DFT results

Calculations on a substitutional P dopant in Ge-I (substituted fraction x = 1/54) with SevenNet-0 (machine-learned potential) yield a substitution energy E_sub of 0.0 eV.

Calculations on a neutral Zn vacancy (site 3 of 3) in Zn5S3Te2 (C2) (40-atom cell) with HSEsol yield a calculated max. energy gap near EF of 1.483 eV and a calculated HOMO-LUMO energy gap ΔEHL of 1.483 eV.